Formula	Space group	Method	Result
AgZrCl6	C2/m	r2SCAN+rVV10	effective electron mass m*e (∥ [101]) 3.9 m₀; electron m* (∥ b) 5.6 m₀
(C2H10N2)(C4H2O4)	P-1	r2SCAN+rVV10	electron effective mass me* at 11° to [1−10] 2.6 m₀; electron effective mass me* at 11° to [11−1] 4.8 m₀; electron effective mass me* at 13° to [111] 6.1 m₀
Cs2KPaS4	P2/m	r2SCAN+rVV10	electron m* (∥ b) 2.8 m₀; effective electron mass m*e (∥ [101]) 12 m₀
CsRbInBr3	Cmmm	r2SCAN+rVV10	conduction-band effective mass along c 0.47 m₀; effective mass of electrons along the crystallographic a axis 0.60 m₀
Cu4In3AlSe8	P1	r²SCAN	effective mass of electrons at an angle of 19° to the crystallographic b axis 0.076 m₀; electron effective mass perpendicular to that direction 0.075 m₀
C17H16N2	I41	r2SCAN+rVV10	me* in the ab plane 24 m₀; conduction-band effective mass along c 12 m₀
LiBaCeSe3	Cmcm	r2SCAN+rVV10	effective mass of electrons along the crystallographic a axis 0.44 m₀; electron m* (∥ b) 0.59 m₀; conduction-band effective mass along c 0.92 m₀
NaCoHfS3	P21/m	r²SCAN	electron m* (∥ b) 0.65 m₀; electron effective mass me* at 4° to [101] 4.7 m₀; electron effective mass me* at 11° to [10−1] 30 m₀
Mn2TiS6	C2/m	r2SCAN+rVV10	electron m* (∥ b) 0.30 m₀; conduction-band effective mass along c 1.0 m₀; effective mass of electrons normal to the (100) plane 47 m₀
Ba3InCl3F6	P63/m	r²SCAN	me* in the ab plane 0.79 m₀; conduction-band effective mass along c 0.97 m₀
La2BeGa2O7	P-421m	r²SCAN	me* in the ab plane 0.51 m₀; conduction-band effective mass along c 0.54 m₀
C13H15ClN2O6	P21	r2SCAN+rVV10	electron m* (∥ b) 2.2 m₀; effective mass of electrons along the crystallographic a axis 4.5 m₀